* TiSi(111)/Si(001), F interstitial at the interface, 1.12×10¹⁴ atoms/cm²: r²SCAN (remark: another sort of site lies lower; a nearly equal site gives another shift; an idealized interface; this method failed its lab check) E_seg (from bulk Si) -1.95 eV, ΔE_seg (TiSi bulk → interface) -2.67 eV, E(impurity in TiSi) − E(impurity in Si) 0.72 eV, ΔΦBn (doped − undoped) -0.06 eV
* ScSi/InAlAs2(110) interface: r²SCAN interfacial energy per unit area (γ_int) 0.30 J m⁻²